Calculated properties

Task: estimate the r2SCAN result for Ca₃Zn₃In (space group C2/m).
Answer: Ca 3d PDOS at EF (states/eV/Ca atom) 0.65, Zn 3d PDOS at EF (states/eV/Zn atom) 0.007, In 5s PDOS at EF (states/eV/In atom) 0.027 and In 5p PDOS at EF (states/eV/In atom) 0.59

Q: What does r2SCAN shifted to the HSE06 gap give for Na₃PS₃ (space group P2₁3)?
A: The photon energy at which the direct absorption coefficient reaches 10 μm⁻¹ is 3.60 eV, the direct absorption coefficient at 589 nm is 0.00 per μm and the ideal solar cell efficiency for a 0.5 μm thick absorber with direct absorption only is 0.9 %.

Task: estimate the r2SCAN result for La₂FeCuC (space group P4/mmm).
Answer: formation energy per atom -0.11 eV per atom

Q: What does r2SCAN give for Zr₅Sb₃S (space group P6₃/mcm)?
A: The unscreened plasma frequency is 2.86 eV, the square root of the mean-square Fermi velocity is 3.68 ×10⁵ m/s, the product of resistivity and mean free path is 24.1 ×10⁻¹⁶ Ω m², the minimum plasma frequency is 2.42 eV, the maximum plasma frequency is 3.57 eV and the figure of merit ρλ along the optimal transport axis is 15.9 ×10⁻¹⁶ Ω m².

Task: estimate the r2SCAN result for Y2IrGeSi (space group C2/m).
Answer: C46 -1.2 GPa

Task: estimate the r2SCAN result for Ca2Ni4SnAs3 (space group P-4m2) (remark: metallic, and in good metals electrons carry most of the heat).
Answer: Pugh ratio (K/G) 2.65, longitudinal sound velocity vL 4.93 km s⁻¹, transverse elastic wave velocity vt 2.47 km s⁻¹, Debye-averaged speed of sound 2.77 km s⁻¹, Debye temperature θD 321 K and κL,min 0.83 W m-1 K-1

Q: What does r2SCAN give for La₂Cu (space group I4/mmm)?
A: The real dielectric function ε1(633 nm) is -8.4 and the imaginary part of the dielectric function at 633 nm is 21.

Task: estimate the r2SCAN result for HfZnGe (space group P4/nmm).
Answer: worst-axis ρ0λ 24.6 ×10⁻¹⁶ Ω m²

Task: estimate the r2SCAN result for SrSc₄Ag₅ (space group P4/mmm).
Answer: worst-axis ρ0λ 29.0 ×10⁻¹⁶ Ω m²

Q: What does r2SCAN give for Pd₂NiSi (space group Cmcm)?
A: The formation energy per atom is -0.44 eV per atom.

Task: estimate the r2SCAN result for YBCO-247 (Ba4Y2Cu7O15).
Answer: electronic density of states at the Fermi level N(EF) 0.18 per eV per atom

Task: estimate the r2SCAN+U result for MgNiO₂ (space group R3̄m).
Answer: Vzz(Mg) 0.172 ×10²¹ V/m², EFG asymmetry parameter η at the Mg site 0.00, Mg NQCC (absolute value) 0.826 MHz, max. NQR freq. (Mg) 0.248 MHz, Vzz(Ni) 0.103 ×10²¹ V/m² and EFG asymmetry parameter η at the Ni site 0.00

Task: estimate the r2SCAN result for Mg₂MoGa₃ (space group Cmcm).
Answer: mean Bader effective charge QB of Mg 1.56 e, mean Bader effective charge QB of Mo -0.77 e and mean Bader effective charge QB of Ga -0.78 e

Task: estimate the r2SCAN result for NiPdGe (space group P6̄2m).
Answer: lightness in the CIE L*a*b* color space 78, a* (CIELAB colour) 1, CIELAB yellow-blue coordinate b* 2 and C* (CIELAB color) 3

Task: estimate the r2SCAN+rVV10 result for C₂H₈N₄O₄Se (space group P1̄).
Answer: shear modulus 9.4 GPa, tensile modulus 24.6 GPa, Poisson's ratio ν 0.31, ρ_calc 2.18 g cm⁻³, hydrostatic bulk modulus 16.8 GPa and universal anisotropy index A^U 3.9

Task: estimate the r2SCAN result for Hf₂Ni₂Sn (space group P4/mbm) (remark: metallic, and in good metals electrons carry most of the heat).
Answer: Pugh ratio (K/G) 2.08, longitudinal sound velocity vL 4.63 km s⁻¹, transverse elastic wave velocity vt 2.51 km s⁻¹, Debye-averaged speed of sound 2.80 km s⁻¹, Debye temperature θD 326 K and κL,min 0.82 W m-1 K-1

Task: estimate the r2SCAN+rVV10 shifted to the HSE06 gap result for KNaPaCl₆ (space group P3̄1c).
Answer: RI (long-wavelength limit) 1.61, ε∞ 2.59, real part of the complex refractive index at 589 nm 1.63, birefringence in the long-wavelength limit 0.011, birefringence at 589 nm 0.012 and Abbe value 47

Q: What does r2SCAN give for Hf₂PN (space group P6₃/mmc)?
A: The Bader volume averaged over Hf sites is 12.3 Å3, the Bader volume averaged over P sites is 20.9 Å3 and the Bader volume averaged over N sites is 12.7 Å3.

Q: What does r2SCAN give for Ca4Au3Ga (space group Pmm2)?
A: The reflectivity at 450 nm is 40 %, the reflectivity at 550 nm is 53 %, the reflectivity at 633 nm is 66 % and the reflectivity at 650 nm is 67 %.

Task: estimate the r2SCAN+rVV10 result for C₄H₇NO₂S (space group P2₁2₁2₁).
Answer: N 2p PDOS per atom integrated over occupied states 3.6, normalized first moment of the occupied N 2p projected density of states about the VBM -7.24 eV, S 3p PDOS per atom integrated over occupied states 4.0 and normalized first moment of the occupied S 3p projected density of states about the VBM -2.17 eV

Task: estimate the r2SCAN+rVV10 result for C5H11CuNO7S (space group P21).
Answer: formation energy per atom -0.70 eV per atom

Task: estimate the r2SCAN result for Y₂ZrGa₉ (space group P4/mmm).
Answer: mean atomic volume 18.4 Å^3/atom

Task: estimate the r2SCAN result for Ba₂Co₂Ge₂C (space group P1̄).
Answer: calculated band gap 0.00 eV

Q: What does r2SCAN give for CuCoMn4S8 (space group F-43m)?
A: The real dielectric function ε1(633 nm) is 4.4 and the imaginary part of the dielectric function at 633 nm is 7.3.